Calculated properties

Task: estimate the HSE06 ΔSCF on r2SCAN+rVV10 geometries result for a Cl atom (in CH3AlCl; bonded to Al, and to Si of the surface) of reacted AlMe2Cl (split into CH3AlCl (on Si) and CH3 (on Si)) on unpassivated Si(111) surface in the 2×2 adatom–rest-atom structure (adsorbed at a surface density of 0.65 × 10¹⁴ per cm²) (remark: its lab check passed, but had no case like this; the real surface's full reconstruction is left out; other products may be lower).
Answer: Cl 2p3/2 binding energy (referenced to the vacuum level of the adsorbate-free surface, calibrated to one measured line) 204.63 eV

Task: estimate the PBEsol ΔSCF on r2SCAN+rVV10 geometries result for a Cl atom (bonded to Cu of the surface) of reacted SiCl4 (split into Cl3Si (on Cu and O) and Cl (on Cu)) on clean Cu2O(111) (adsorbed at a surface density of 0.81 × 10¹⁴ per cm²) (remark: its lab check passed, but had no case like this; another termination may be more stable; the surface is metastable, as it has a lower form; includes a rearrangement of the slab; other products may be lower).
Answer: Cl 2p3/2 binding energy (referenced to the vacuum level of the adsorbate-free surface, calibrated to one measured line) 203.17 eV

Task: estimate the PBEsol ΔSCF on r2SCAN+rVV10 geometries result for a Cl atom (in C2H6ClO3Si; bonded to Si) of the adsorbed product of the step O-SiMe2Cl* + O3 → O-SiMeCl(OOOMe)* (earlier: SiMe2Cl2 binds at O-H and loses Cl as HCl) on α-cristobalite SiO2(101) with 4.9 single silanols per nm² (coverage 0.61 per nm²) (remark: its lab check passed, but had no case like this; the product may have lower forms).
Answer: Cl 2p3/2 binding energy (referenced to the vacuum level of the adsorbate-free surface, calibrated to one measured line) 205.53 eV

Task: estimate the r2SCAN ΔSCF on r2SCAN+rVV10 geometries result for a Cl atom (in AlCl2; bonded to Al) of the adsorbed product of the step AlCl3 → AlCl2* + Cl* on uncovered (110) face of tungsten (adsorbed at a surface density of 0.88 × 10¹⁴ per cm²) (remark: its lab check passed, but had no case like this; the product may have lower forms).
Answer: Cl 2p3/2 core-level binding energy (CLBE, Fermi-level reference, aligned to one measured peak) 198.40 eV

Q: What does HSE06 ΔSCF on r2SCAN+rVV10 geometries give for a Cl atom (bonded to Zr, and to Ga of the surface; one of 4 alike) of intact adsorbed ZrCl4 on clean GaN(10-10) (adsorbed at a surface density of 1.01 × 10¹⁴ per cm²) (remark: its lab check passed, but had no case like this)?
A: The Cl 2p3/2 binding energy (referenced to the vacuum level of the adsorbate-free surface, calibrated to one measured line) is 204.11 eV.

Q: What does HSE06 ΔSCF on r2SCAN+rVV10 geometries give for a Cl atom (bonded to 2 Ga of the surface; one of 2 alike) of reacted Si2Cl6 (split into Cl4Si2 (on O) and 2 × Cl (on Ga)) on pristine β-Ga2O3(010) (adsorbed at a surface density of 0.73 × 10¹⁴ per cm²) (remark: its lab check passed, but had no case like this; the surface is metastable, as it has a lower form; other products may be lower)?
A: The Cl 2p3/2 binding energy (referenced to the vacuum level of the adsorbate-free surface, calibrated to one measured line) is 205.29 eV.

Task: estimate the r2SCAN ΔSCF on r2SCAN+rVV10 geometries result for a Cl atom (in Cl2HSi; bonded to Si; one of 2 alike) of reacted SiHCl3 (split into Cl2HSi (on As) and Cl (on Ga)) on bare GaAs(110) (coverage 0.74 per nm²) (remark: its lab check passed, but had no case like this; other products may be lower).
Answer: Cl 2p3/2 binding energy (referenced to the vacuum level of the adsorbate-free surface, calibrated to one measured line) 204.90 eV

Task: estimate the PBEsol ΔSCF on r2SCAN+rVV10 geometries result for a Cl atom (in ClSi; bonded to Si) of reacted Si2Cl6 (split into ClSi (on Ta), 5 × Cl (on Ta) and Si (on Ta)) on uncovered (110) face of tantalum (adsorbed at a surface density of 0.81 × 10¹⁴ per cm²) (remark: its lab check passed, but had no case like this; other products may be lower).
Answer: Cl 2p3/2 core-level binding energy (CLBE, Fermi-level reference, aligned to one measured peak) 198.81 eV

Q: What does HSE06 ΔSCF on r2SCAN+rVV10 geometries give for a Cl atom (in Cl4Ta; bonded to Ta, and to In of the surface; Cl-Ta 2.55 Å, Cl-surface In 2.51 Å) of reacted TaCl5 (split into Cl4Ta (on In and O) and Cl (on In)) on (111)-oriented bixbyite In2O3 with a bare surface (adsorbed at a surface density of 0.56 × 10¹⁴ per cm²) (remark: its lab check passed, but had no case like this; other products may be lower)?
A: The Cl 2p3/2 binding energy (referenced to the vacuum level of the adsorbate-free surface, calibrated to one measured line) is 204.10 eV.

Q: What does PBEsol ΔSCF on r2SCAN+rVV10 geometries give for a Cl atom (bonded to Si; one of 2 alike) of intact adsorbed SiCl4 on hydroxylated monoclinic HfO2(001) surface (7.6 bridging OH/nm²) (adsorbed at a surface density of 0.95 × 10¹⁴ per cm²) (remark: its lab check passed, but had no case like this)?
A: The Cl 2p3/2 binding energy (referenced to the vacuum level of the adsorbate-free surface, calibrated to one measured line) is 204.89 eV.

Task: estimate the PBEsol ΔSCF on r2SCAN+rVV10 geometries result for a surface Cl atom (bonded to Si and Ge; 0.8 Å below the adsorbate-free surface's top heavy atom) beside intact adsorbed O2 on Si0.5Ge0.5(100)-(2×1), with one Cl on each dimer atom (coverage 0.82 per nm²) (remark: one random arrangement of the alloy; at best metastable, as a reacted form is lower; a bond of the surface opens).
Answer: Cl 2p3/2 binding energy (referenced to the vacuum level of the adsorbate-free surface, calibrated to one measured line) 205.42 eV

Task: estimate the PBEsol ΔSCF on r2SCAN+rVV10 geometries result for a Cl atom (bonded to W) of intact adsorbed WOCl4 on bare TiN(100) (coverage 0.86 per nm²) (remark: its lab check passed, but had no case like this; a charge-transfer final state, so the main line may lie higher).
Answer: Cl 2p3/2 core-level binding energy (CLBE, Fermi-level reference, aligned to one measured peak) 198.00 eV

Task: estimate the PBEsol ΔSCF on r2SCAN geometries result for an added Cl atom (bonded to 3 Ti at 2.45 to 2.50 Å and 2 Hf at 2.57 to 2.62 Å; 1.5 Å into the orthorhombic Hf0.5Zr0.5O2 from the electrode's outer plane that the polarization points towards) at interstitial Cl (1.5 Å into the orthorhombic Hf0.5Zr0.5O2 from the electrode's outer plane that the polarization points towards) in a stack of TiN(111)/orthorhombic Hf0.5Zr0.5O2/TiN(111) stack with 5.6 additional O atoms per nm² (remark: atoms' shifts narrowly missed their lab check; one small model of the interface; the oxide has a head-to-head domain wall; includes a wider rearrangement of the stack; atoms move off their sites; the oxide's binding energies are probably too high).
Answer: Cl 2p3/2 XPS peak position in binding energy (E_F = 0, calibrated to one measured peak) 201.41 eV

Task: estimate the r2SCAN ΔSCF on r2SCAN+rVV10 geometries result for a Cl atom (bonded to Ta; Cl-Ta 2.32 Å) of intact adsorbed TaCl5 on bare monoclinic ZrO2(-111) (coverage 0.75 per nm²) (remark: its lab check passed, but had no case like this).
Answer: Cl 2p3/2 binding energy (referenced to the vacuum level of the adsorbate-free surface, calibrated to one measured line) 203.62 eV